{"compound": "monoclinic HfO2", "space_group": "P21/c", "system": "complex formed by substitutional F on the O site and substitutional Ti on the Hf site", "method": "HSE06 hybrid DFT", "association energy (positive = bound) for Fermi level at the host's own trapped hole's level [eV]": -0.08, "association energy (positive = bound) for E_F at midgap [eV]": 0.12, "association energy (positive = bound) for E_F at the CBM [eV]": 0.74, "association energy (positive = bound) for neutral pair from neutral constituents [eV]": 2.35}
{"compound": "alpha-quartz SiO2", "space_group": "P3221", "system": "complex formed by substitutional Zr on the Si site and an interstitial Cu atom", "method": "r2SCAN meta-GGA", "association energy (positive = bound) for (Zr(Si)-Cu(i))^{+2} from Zr(Si)^{0} + Cu(i)^{+2} [eV]": 0.50, "association energy (positive = bound) for (Zr(Si)-Cu(i))^{+1} from Zr(Si)^{0} + Cu(i)^{+1} [eV]": 0.36}
{"compound": "monoclinic ZrO2", "space_group": "P21/c", "system": "complex formed by substitutional F on the O site and substitutional Ga on the Zr site", "method": "HSE06 hybrid DFT", "association energy (positive = bound) for (F(O)-Ga(Zr))^{+1} from F(O)^{+1} + Ga(Zr)^{0} [eV]": 0.27, "association energy (positive = bound) for (F(O)-Ga(Zr))^{0} from F(O)^{+1} + Ga(Zr)^{-1} [eV]": 0.56, "association energy (positive = bound) for (F(O)-Ga(Zr))^{-2} from F(O)^{0} + Ga(Zr)^{-1} + e⁻ [eV]": 0.95}
{"compound": "beta-Ga2O3", "space_group": "C2/m", "system": "complex formed by substitutional Fe on the Ga site and substitutional S on the O site", "method": "HSE06 hybrid DFT", "association energy (positive = bound) for E_F at midgap [eV]": 0.00, "association energy (positive = bound) for E_F at the CBM [eV]": 0.18, "association energy (positive = bound) for neutral pair from neutral constituents [eV]": 0.00}
{"compound": "ordered Hf0.5Zr0.5O2", "space_group": "Pc", "system": "complex formed by substitutional La on the Hf site and substitutional W on the Hf site, alloy in an ordered configuration", "method": "HSE06 hybrid DFT", "remark": "the host may rearrange around La_Hf(+2)", "association energy (positive = bound) for Fermi level at the host's own trapped hole's level [eV]": -0.05}
{"compound": "zinc-blende Si0.5Ge0.5", "system": "complex formed by substitutional Ga on the Si site and an interstitial O atom, alloy in an ordered configuration", "method": "r2SCAN meta-GGA", "association energy (positive = bound) for (Ga(Si)-O(i))^{-1} from Ga(Si)^{-1} + O(i)^{0} [eV]": -0.01}
{"compound": "4H-SiC", "space_group": "P63mc", "system": "Cl on C's site next to N on C's site", "method": "HSE06 hybrid DFT", "association energy (positive = bound) for E_F at midgap [eV]": -0.77, "association energy (positive = bound) for E_F at the CBM [eV]": 0.64, "association energy (positive = bound) for neutral pair from neutral constituents [eV]": 0.89}
{"compound": "GaN", "system": "complex formed by substitutional As on the N site and an interstitial Li atom", "method": "r2SCAN meta-GGA", "association energy (positive = bound) for (As(N)-Li(i))^{+2} from As(N)^{+1} + Li(i)^{+1} [eV]": -0.08, "association energy (positive = bound) for (As(N)-Li(i))^{+1} from As(N)^{0} + Li(i)^{+1} [eV]": 0.28}
{"compound": "AlN", "system": "complex formed by substitutional Be on the Al site and substitutional Zr on the Al site", "method": "r2SCAN meta-GGA", "association energy (positive = bound) for (Be(Al)-Zr(Al))^{+1} from Be(Al)^{0} + Zr(Al)^{+1} [eV]": 0.20, "association energy (positive = bound) for (Be(Al)-Zr(Al))^{0} from Be(Al)^{-1} + Zr(Al)^{+1} [eV]": 0.76, "association energy (positive = bound) for (Be(Al)-Zr(Al))^{-1} from Be(Al)^{-1} + Zr(Al)^{0} [eV]": 0.33}
{"compound": "θ-Al2O3", "system": "complex formed by substitutional N on the O site and a vacancy on the Al sublattice", "method": "PBE0", "remark": "N_O–v_Al can rearrange into a lower defect; the host may rearrange around v_Al(+1)", "association energy (positive = bound) for (N(O)-V(Al))^{+3} from N(O)^{+2} + V(Al)^{+1} [eV]": 6.37}
{"compound": "hexagonal La2O3", "system": "complex formed by substitutional Y on the La site and a vacancy on the O sublattice", "method": "HSE06 hybrid DFT", "association energy (positive = bound) for Fermi level at the host's own trapped hole's level [eV]": 0.25, "association energy (positive = bound) for E_F at midgap [eV]": 0.39, "association energy (positive = bound) for neutral pair from neutral constituents [eV]": 0.12}
{"compound": "InGaZnO4", "space_group": "P2/m", "system": "complex formed by substitutional N on the O site and a Zn antisite on the Ga site, alloy in an ordered configuration", "method": "HSE06 hybrid DFT", "association energy (positive = bound) for E_F at the CBM [eV]": -0.65, "association energy (positive = bound) for neutral pair from neutral constituents [eV]": 0.45}
{"compound": "diamond cubic Si", "space_group": "Fd-3m", "system": "Au on Si's site next to interstitial Cr", "method": "HSE06 hybrid DFT", "association energy (positive = bound) for (Au(Si)-Cr(i))^{+1} from Au(Si)^{0} + Cr(i)^{+1} [eV]": 0.96, "association energy (positive = bound) for (Au(Si)-Cr(i))^{0} from Au(Si)^{-1} + Cr(i)^{+1} [eV]": 1.40, "association energy (positive = bound) for (Au(Si)-Cr(i))^{-1} from Au(Si)^{-1} + Cr(i)^{0} [eV]": 1.52}
{"compound": "2H-MoS2", "space_group": "P63/mmc", "system": "complex formed by substitutional O on the S site and substitutional Re on the Mo site", "method": "r2SCAN meta-GGA", "remark": "the donor level of Re_Mo is probably too deep", "association energy (positive = bound) for (O(S)-Re(Mo))^{+1} from O(S)^{0} + Re(Mo)^{+1} [eV]": -0.18, "association energy (positive = bound) for (O(S)-Re(Mo))^{0} from O(S)^{0} + Re(Mo)^{0} [eV]": -0.12}
{"compound": "rutile TiO2", "space_group": "P42/mnm", "system": "Mg on Ti's site next to interstitial H", "method": "HSE06 hybrid DFT", "remark": "sensitive to the host's soft mode", "association energy (positive = bound) for (Mg(Ti)-H(i))^{-1} from Mg(Ti)^{-2} + H(i)^{+1} [eV]": 0.09}